RbNa4I5 in C2/m | r²SCAN+D3(BJ)-ATM (remark: doubtful: it includes the strain energy of another functional's geometry) | formation energy -1.7 eV/atom
TiPtSi2 in #31 | PET-OMat-S (machine-learned potential) | formation energy -0.6 eV/atom
RhPdZnGa in F-43m | r2SCAN | formation energy -0.6 eV/atom
IrPdNi4Ge4Si2 in #107 | OFR2 | formation energy -0.2 eV/atom